Computed values

amorphous InGaZnO$_4$ quenched at 270 K/ps, O atom (neighbours Ga at 1.84 Å (which has 4 O), In at 2.15 Å (6 O), In at 2.18 Å (4 O); 3.61 Å from the defect) at an O vacancy holding one H (charge -1; as H on metal; the missing O was bonded to 2 In and 1 Ga; nearest metals In at 1.8 Å, Ga at 2.1 Å, In at 2.4 Å, In at 3.5 Å and Ga at 3.5 Å) | r²SCAN ΔSCF (remark: not checked against measurements; a learned potential made the glass; it may ionize in a larger cell; metals trap two of the electrons, and in HSE06 such forms are almost never as stable as charge +1; without the cell's charged background, about 0.2 eV higher per unit of positive charge) | O 1s core-level binding energy shift relative to the O average in the defect-free film -0.72 eV